{"compound": "rhombohedral Ni2Zr(CN2)N2", "space_group": "No. 166", "method": "r2SCAN+rVV10", "calculated density [g/cm3]": 4.88, "signed distance to the hull of all other phases (positive above) [meV atom⁻¹]": 295, "cohesive energy Ec [eV/atom]": 5.64}